AlB2-type NbB$_{2}$ in P6/mmm, +2.4% (0001) biaxial strain, out-of-plane dimension fixed
functional: optB88-vdW
frequency of the lowest Γ-point optical mode (negative values denote imaginary frequencies): 375.8 cm-1